Compound & Space group & System & Functional & Remark & Result \\
\hline
zinc-blende GaP & F-43m & Au on Ga's site & hybrid DFT (HSE06) & may be too deep & emission linewidth at 300 K for hole capture by the -2 charge state 0.22 eV \\
AlGa$_3$P$_4$ & P$\bar{4}$3m, #215 & antimony-for-aluminum substitution (Sb$_\text{Al}$), an ordered alloy & DD-RSH-CAM & - & emission linewidth at 300 K for hole capture by the +1 charge state 0.30 eV \\
Mg3CdTe4 & P-43m & Sc on Mg's site, an ordered alloy & DD-RSH-CAM & this method missed its lab check on levels & emission linewidth at 300 K for hole capture by the 0 charge state 0.31 eV \\
α-quartz germanium dioxide & P3$_1$21, #152 & cobalt-for-germanium substitution (Co$_\text{Ge}$) & DD-RSH-CAM & this method missed its lab check on levels & emission linewidth at 300 K for electron capture by the 0 charge state 0.82 eV \\
B-tantalum pentoxide & C2/c, #15 & palladium-for-tantalum substitution (Pd$_\text{Ta}$) & hybrid DFT (HSE06) & - & emission linewidth at 300 K for hole capture by the -2 charge state 0.72 eV \\
B-niobium pentoxide & - & platinum-for-niobium substitution (Pt$_\text{Nb}$) & hybrid DFT (HSE06) & - & emission linewidth at 300 K for electron capture by the 0 charge state 0.71 eV \\
zircon (ZrSiO$_4$) & - & iridium-for-silicon substitution (Ir$_\text{Si}$) & DD-RSH-CAM & - & emission linewidth at 300 K for hole capture by the -1 charge state 0.68 eV \\
AlGa$_7$As$_8$ & F$\bar{4}$3m, #216 & carbon interstitial (C$_\text{i}$), an ordered alloy & hybrid DFT (HSE06) & a lower state may be missing; this method missed its lab check on levels & emission linewidth at 300 K for hole capture by the -1 charge state 0.36 eV \\